## Hf₅C₄N in Immm, pair: C N
a learned potential results
lowest two-atom swap energy from a machine-learned potential (MLIP-relaxed cells, no DFT relaxation): 0.02 eV
lowest alternative site-ordering energy with the crystal as zero, by MLIP on cells optimised with the MLIP and not DFT (smallest cells, or any cell when clearly below zero): -2 meV/atom

## Sc₃SbTe₂ in R3̄m, pair: Sb Te
a learned potential results
lowest two-atom swap energy from a machine-learned potential (MLIP-relaxed cells, no DFT relaxation): 0.07 eV
lowest alternative site-ordering energy with the crystal as zero, by MLIP on cells optimised with the MLIP and not DFT (smallest cells, or any cell when clearly below zero): 25 meV/atom

## YMnSn2 in Pbam, pair: Mn Sn
a learned potential results
lowest two-atom swap energy from a machine-learned potential (MLIP-relaxed cells, no DFT relaxation): 1.55 eV
lowest alternative site-ordering energy with the crystal as zero, by MLIP on cells optimised with the MLIP and not DFT (smallest cells, or any cell when clearly below zero): 31 meV/atom

## ZnIn2SnP4 in I-42m, pair: Sn Zn
a learned potential results
lowest two-atom swap energy from a machine-learned potential (MLIP-relaxed cells, no DFT relaxation): 0.93 eV
lowest alternative site-ordering energy with the crystal as zero, by MLIP on cells optimised with the MLIP and not DFT (smallest cells, or any cell when clearly below zero): 1 meV/atom

## Al₃AgAs₂Te₂ in P4̄m2, pair: Ag Al
a learned potential results
lowest two-atom swap energy from a machine-learned potential (MLIP-relaxed cells, no DFT relaxation): 1.37 eV
lowest alternative site-ordering energy with the crystal as zero, by MLIP on cells optimised with the MLIP and not DFT (smallest cells, or any cell when clearly below zero): 206 meV/atom

## AlCoSm₄ in F4̄3m, pair: Al Co
a learned potential results
lowest two-atom swap energy from a machine-learned potential (MLIP-relaxed cells, no DFT relaxation): 1.46 eV
lowest alternative site-ordering energy with the crystal as zero, by MLIP on cells optimised with the MLIP and not DFT (smallest cells, or any cell when clearly below zero): 56 meV/atom

## Pt₂Rh₅ in C2/m, pair: Pt Rh
a learned potential results
lowest two-atom swap energy from a machine-learned potential (MLIP-relaxed cells, no DFT relaxation): 0.04 eV
lowest alternative site-ordering energy with the crystal as zero, by MLIP on cells optimised with the MLIP and not DFT (smallest cells, or any cell when clearly below zero): 3 meV/atom

## MgTiN2 in R-3m, pair: Mg Ti
a learned potential results
lowest two-atom swap energy from a machine-learned potential (MLIP-relaxed cells, no DFT relaxation): 0.49 eV
lowest alternative site-ordering energy with the crystal as zero, by MLIP on cells optimised with the MLIP and not DFT (smallest cells, or any cell when clearly below zero): 19 meV/atom